## Sc2Te (space group Immm)
DFT-r2SCAN results
volume: 24 Å³ per atom

## Ag2Zn8Al (space group C2/m)
DFT-r2SCAN results
R(450 nm): 78 %
R(550 nm): 83 %
R(633 nm): 86 %
R(650 nm): 87 %